1. ZnCo2N2 in P-3m1: r²SCAN crystal density 7.61 g/cm³, E_hull (compound itself excluded from the hull) 310 meV/atom, atomisation energy per atom 3.83 eV per atom, N(EF) 0.21 per eV per atom
2. LiAc2AgO4 in P2_1: HSE calculated VBM–CBM gap 3.10 eV
3. Cs3Na2SnP3 in Cmce: r²SCAN+rVV10 cell volume per atom 31.0 A^3/atom
4. In2SiF6 in Fm-3m: r²SCAN+rVV10 E_form -2.75 eV per atom